First-principles data

At the HSE06 hybrid DFT level, Mo on Sn's site in rutile SnO2 [P42/mnm] (charge +1, spin 1/2, about D2h symmetry, nucleus: Sn with 6 O at 2.06 to 2.11 Å, 3.73 Å from the atom with the most spin, mean of 4 alike) (remark: the isotropic part lacks core polarization) shows an isotropic component of the tin-119 hyperfine tensor of -135 MHz and an anisotropic part (A∥ − a)/2 of the ¹¹⁹Sn hyperfine interaction of -5.09 MHz.